MgHf9Ga2Sb4 (No. 121), element: Sb
functional: r2SCAN+rVV10, harmonic
square root of the one-axis MSD of antimony atoms at 298 K from vdW-corrected r²SCAN: 0.079 Å